Computed values

| compound | symmetry | system | theory | remark | result |
|---|---|---|---|---|---|
| Cl-doped (10-11)[1-210] symmetric tilt grain boundary in hcp Ru | - | Ru-site substitution, solute areal density 7.6 nm⁻² | PBEsol + Landauer transport | the same calculation in r2SCAN missed its lab check on pure metals' clean boundaries; the solute changed the boundary's structure; may not be converged | ΔRA relative to the clean boundary 0.442 fΩ m²; area-specific resistance 0.725 fΩ m²; 1 − T̄ (T̄ = mean electron transmission probability) 54.0 %; areal Landauer conductance 0.7440 ×10¹⁵ S/m² |
| aqueous cleavage of the Ti-N bond of Ti(OOH)(OH)2-NHTi(OH)3 (a cluster model of titanium nitride in peroxide) by H3PO4 | - | explicit solvation by 3 further H2O, 1 mol dm⁻³ etchant, mechanism in which the metal first coordinates the new ligand | ωB97M-V/C-PCM//B3LYP-D4 | this method missed its lab check; in ωB97M-V/SMD it lies below a neighboring minimum, so is no barrier from that side; includes the metal's uptake of water; the metal may hold too few waters; forms with a further bridge, which can be much lower, were left out | relative Gibbs energy of TS2 (hydrogen transfer, 25 °C, separated reactants as zero) 30.1 kJ mol⁻¹ |
| vacancy-compensated Sm-doped Hf0.5Zr0.5O2 (monoclinic, P21/c) with 12.5% Sm on cation sites and 3.12% vacancies on O sites | - | stress-free, Hf14Zr14Sm4O62 SQS supercell, one configuration | r2SCAN+rVV10 | - | beta angle of the monoclinic unit cell 98.7 deg; unit-cell volume per cation site 35.61 Å3 |
| gaseous Mo4F20 | - | from the crystal with space group C2/m, 1 formula unit per primitive cell | rev-vdW-DF2 | - | dipole moment magnitude 0.33 D; average molybdenum–fluorine bond length 1.916 Å |
| hexagonal GaN | - | Sb at the Ga position (Sb_Ga) | r2SCAN with HSE06 band edges | the host's gap may be too narrow | double donor level (2+/+) above E_v 2.47 eV; double donor level (2+/+) below E_c 0.75 eV; donor level (+/0) above E_v 2.79 eV; donor level (+/0) below E_c 0.42 eV |
| Mo3Al | No. 223 | freestanding (100) thin film (t = 0.43 nm), 3-atomic-layer slab, Al/Mo termination on both surfaces, T = 300 K, transport along the higher-conductivity in-plane <100> direction | RPBE on rescaled r2SCAN geometries | not checked against measurements; functionals differ widely on its moments | Sharvin conductance per unit width 4.98 G₀/nm; ballistic conductance normalised to cross-sectional area 0.884 ×10¹⁵ S/m²; ballistic conductance per unit area relative to bulk 1.57; electrical conductivity normalized to the bulk value for the same constant relaxation time 1.30 |
| the gas-phase dissociative ionization e⁻ + SH(NEt2) → S(NEt2)⁺ + H + 2 e⁻ | - | - | PBE0-D3(BJ)//ωB97X-D3(BJ) | not checked against measurements | E_th (thermochemical, 0 K) 10.28 eV |
| CH2/α-cristobalite SiO2(101), single-silanol density 4.9 nm⁻² | - | molecular adsorption, coverage 0.61 nm⁻² | RPBE-D3//r2SCAN+rVV10 | the same calculation in r2SCAN+rVV10 missed its lab check; at best metastable, as a reacted form is lower in r2SCAN+rVV10 | adsorbate binding energy E_b (more negative = stronger binding) -0.63 eV |
| the gas-phase dissociative electron attachment e⁻ + AlHFCl → AlHF + Cl⁻ | - | - | B2GP-PLYP-D3(BJ)//ωB97X-D3(BJ) | not checked against measurements | E_th (thermochemical, 0 K) 1.53 eV |
| amorphous Al2O3 | - | reaction Al-O + H2 → Al-H + H-O of one molecule with one Al-O bond, at one 1.78 Å bond picked as typical, with the attacked Al bonded to 5 O, and the leaving O to 3 Al at angles of 129° and 136° to the bond | transition-state theory on r2SCAN+rVV10 | not checked against measurements; a learned potential made the glass; other bonds change too; may be several orders of magnitude too high; the search is unsure in glasses with a metal; rough, as the saddle's unstable mode wasn't resolved; the attacked bond doesn't fully break; a higher saddle may lie on the way; no tunnelling or back reaction | log10 rate coefficient (s⁻¹, molecule already at the bond, 25 °C) -34.0; common logarithm of the rate per bond in s⁻¹ at sorption equilibrium with 1 bar of gas at 25 °C -46.0 |
| Ta adatom on Al/Ta-terminated D022 Al3Ta(112) | - | ideal, unreconstructed surface | r2SCAN + transition-state theory with r2SCAN vibrations | this method missed its lab check on pure metals' adatoms; its lowest form is Ta on Al's site plus Al adatom; a lower path may exist; uses lower magnetic states in which it wasn't relaxed | lg D_defect (D in cm²/s, 300 °C, along [11-1]) -21.0; decimal logarithm of the thickness-weighted surface mass diffusivity δD in cm³/s at 100 °C, [11-1] direction, in the stoichiometric crystal -62.6; decimal logarithm of the thickness-weighted surface mass diffusivity δD in cm³/s at 300 °C, [11-1] direction, in the stoichiometric crystal -43.8; decimal logarithm of the thickness-weighted surface mass diffusivity δD in cm³/s at 400 °C, [11-1] direction, in the stoichiometric crystal -38.7 |
| the gas-phase silylation Al(CH3)2Cl + SiH2Cl2 → Al(SiHCl2)(CH3)Cl + CH4 | - | - | ωB97X-D3(BJ) | - | activation entropy at 298 K and 1 bar relative to the separated reactants on the singlet surface -162.3 J/(mol K); vibrational zero-point component of Δ‡H on the singlet PES referenced to the separated reactants 0.1 kJ mol⁻¹ |
| gas-phase dissociation TeMe(SH)⁺ → TeMe⁺ + SH | - | - | ωB97M-V//ωB97X-D3(BJ) | not checked against measurements | dissociation energy D_0 2.58 eV |
| bare Mo(110) surface | - | full inhibitor layer of pentanenitrile (bound by BuCN → C5H8N* + ½ H2), lateral cell area 1.54 nm², 2.6 molecules per square nanometre | r2SCAN+rVV10 | - | average length of the C–Mo bonds anchoring the molecules to the surface 2.35 Å; average length of the N–Mo bonds anchoring the molecules to the surface 2.09 Å; average total Bader charge of the largest chemisorbed fragment of a molecule -1.84 e; change in the cell's dipole moment from the uninhibited surface (positive if its positive end points outward) 1.13 e Å |
| CHCHCHCHCH adsorbed on Si-terminated NbSi2(10-12) | - | - | optB88-vdW//rev-vdW-DF2 | the same calculation in rev-vdW-DF2 missed its lab check | formation energy with CH4(g) and H2(g) as reference states 4.82 eV |
| β-Si3N4(0001) slab terminated by 6.0 NH2 and 6.0 NH per square nanometer of surface | - | Mo atom (in F4H3MoN2; bonded to 4 F and N, and to N of the surface) of the adsorbed product of the step N-MoF5* + N2H4 → N-MoF4(NHNH2)* + HF (earlier: MoF6 binds at N-H and loses F as HF), at a coverage of 0.67/nm² | r2SCAN ΔSCF on r2SCAN+rVV10 geometries | its lab check passed, but had no case like this; its calibration, in a metal, may not carry over; the product may have lower forms; less sure, as electrons probably drifted into a level that the hole pulls down; functionals disagree widely; less sure for a transition metal in a compound | binding energy E_b of the molybdenum 3d5/2 level with respect to the vacuum level of the surface without adsorbates (calibrated to one measured line) 235.22 eV |
| amorphous In-Ga-Zn-O (In:Ga:Zn = 2:1:1) | - | In atom (bonded to 6 O; 3.84 Å from the defect) at an O vacancy (charge 0; the missing O was bonded to 2 In and 2 Zn; nearest metals Zn at 1.6 Å, In at 1.9 Å, In at 2.2 Å, Zn at 2.4 Å and In at 3.5 Å) | r2SCAN meta-GGA | not checked against measurements; a learned potential made the glass; with the core hole its sign may differ | ΔE_B(In 1s, initial state) with respect to the pristine-film In average 0.12 eV; initial-state ΔBE(In 1s) vs. the same atom without the defect 0.24 eV |
| B4C | No. 8 | Mo in an interstitial position (Mo_i), under the most favourable growth conditions for the dopant, Δμ_Mo = -1.03 eV relative to the elemental phase | r2SCAN with HSE06 band edges | a lower state may be missing; an unsure finite-size correction; not checked against measurements | defect formation energy at the valence band maximum (q = +3) 5.43 eV; defect formation energy at the valence band maximum (q = +2) 5.07 eV; defect formation energy at the valence band maximum (q = -4) 22.05 eV |
| Rh/Rh(111), single adatom at an A-type step with alternating Rh and Si edge atoms | - | - | transition-state theory on r2SCAN+rVV10 with PBEsol's prefactor | this method missed its lab check on barriers; the adatom is metastable, as it's lower once it enters or rearranges the surface; the slab's magnetism may be an artefact; the added element's arrangement is assumed; only a scale, as the barrier is under 3 kT | per-path rate constant for adatom hopping on the terrace at 250 °C 1.5e+11 s⁻¹; per-path rate constant for adatom hopping on the terrace at 400 °C 2.8e+11 s⁻¹ |
| cubic BAs | F-43m | interstitial Ti | DD-RSH-CAM | a lower state may be missing; this method missed its lab check | lowest stable defect charge state -1 e |
| Ti5Si3 | P63/mcm | interstitial Si | RPBE + defect scattering theory | not checked against measurements; only the initial slope, as a whole at.% may add far less | average residual resistivity per at.% over crystal directions, dilute limit 46.6 μΩ cm per at.% |
| low-density amorphous InGaZnO4 (5.24 g/cm³) | - | Zn atom (bonded to 4 O at 1.90 to 2.14 Å), quenched sample no. 6, free of defects | r2SCAN with semicore states | such values missed their lab check; a learned potential made the glass | QCC C_Q for Zn-67 30.9 MHz |
| pristine Si(001)(2×1) | - | band of the antisymmetric Si-H stretch of SiH2 bonded to Si (mixed with the Si-H stretch of SiH2 bonded to Ge and Si; one mode per cell) at the reacting site after the step Si2H6(g) → Si2H5* + H* (at the two atoms of one dimer (bare Si and bare Ge)), computational cell 2.4 nm² in area | r2SCAN+rVV10 | the product may have lower forms | mean internuclear distance r of the bonds taking part in the stretch 1.484 Å; Cartesian interatomic force constant along the bond 16.8 eV/Å² |
| one tungsten atom on free-standing monolayer 1H-MoS2 with a vacancy of one molybdenum and three of its sulfur neighbours (cut from the upper face) | - | - | RPBE on r2SCAN+rVV10 geometries | not checked against measurements; leaving the opening costs more | energy barrier for penetration through the sheet from above, measured from the landing site 0.12 eV; permeation barrier through the sheet from the lower side, relative to the adsorption site where the atom lands 0.37 eV |